Computed values

Compound & Symmetry & Theory & Remark & Energy relative to the composition-weighted average of MoPt₂Se₅Te and MoPt₂S₅Te in their Cm forms [meV/atom] \\
\hline
MoPt₂SSe₄Te & P1 & CAM-B3LYP & doubtful: it includes the strain energy of another functional's geometry & 6.636 \\